Simulation summary

InHf₄Te₈ (R3̄m, #166), neutral vacancy on the indium sublattice, relative to the pure elements, supercell of 52 atoms
functional: optB88-vdW
formation energy: -0.14 eV

Bi₄Cu₃La₃ (I4̄3d, #220), selenium-on-bismuth substitution, 1-in-16 replacement
functional: PBEsol
remark: doubtful
substitution energy: -0.55 eV

Pd3Cu (P63/mmc)
functional: HSE06
density of states within about 0.2 eV of the Fermi level: 0.799 states/eV per atom

AuPdCa₂ (P2₁/m, #11), (010) face, film 6.7 angstroms in thickness
functional: HSE06
remark: doubtful: it includes the strain energy of another functional's geometry
surface energy: 0.80 J/m2